First-principles data

We ran GGA-PBEsol on BaPbSn<sub>2</sub>Se<sub>6</sub> (P4/mmm) (remark: doubtful) and found that its electronic density of states near the Fermi level (within about 0.2 eV) is 0.402 states/eV per atom.

We ran r²SCAN+rVV10 on Pt<sub>2</sub>Bi (P4/nmm) (+0.5% biaxial strain in the (100) plane) and found that its electronic density of states near the Fermi level (within about 0.2 eV) is 0.457 states/eV per atom.

We ran LDA on A15 Mo<sub>3</sub>Ga (-2% biaxial strain in the (001) plane) and found that its electronic density of states near the Fermi level (within about 0.2 eV) is 0.445 states/eV per atom.

We ran GGA-PBEsol on FePt<sub>2</sub>Ni (P2/m) (on the lattice of FeCo2Ni) and found that its electronic density of states near the Fermi level (within about 0.2 eV) is 0.996 states/eV per atom, its avg. Fermi velocity v<sub>F</sub> is 3.733 10⁵ m/s, its degree of spin polarisation around E<sub>F</sub> is -25.43 %, its maximum site-projected spin moment is 2.321 Bohr magnetons, its Drude plasma energy ħω_p averaged over directions is 7.675 eV and its directionally averaged resistivity–mean free path product is 5.077 10⁻¹⁶ Ω m².